{"compound": "FeRh8Pt2", "space_group": "C2/m", "method": "r²SCAN", "states at the Fermi level [per eV per atom]": 1.17}
{"compound": "RbCu2TaTe4", "space_group": "Ama2", "method": "r2SCAN+rVV10", "formation energy [eV per atom]": -0.53}